| crystal | space group | case | functional | result |
|---|---|---|---|---|
| Zr₂WTiSi₄ | Pm | ε = -2.4% along [100], all other strain components zero | r²SCAN | density of states within about 0.2 eV of the Fermi energy 0.479 states/eV per atom; strain energy 10.42 meV/atom; applied uniaxial stress (σ > 0 for tension) -8.783 GPa |
| TeSe₅ | C2 | -2.4% isotropic strain within the (001) plane | PBE+D3(BJ) | V/N 24.6 A^3/atom |
| BaCaTi₂O₆ | P4/mmm | -2.4% equibiaxial strain in (110), other strain components zero | GGA-PBEsol | theoretical bandgap 1.74 eV |
| MgI2 | R-3m | -1.6% biaxial strain in the (0001) plane | SevenNet-l3i5+D3(BJ) (machine-learned potential) | lowest zone-centre optic mode frequency (negative when imaginary) 58.49 cm-1 |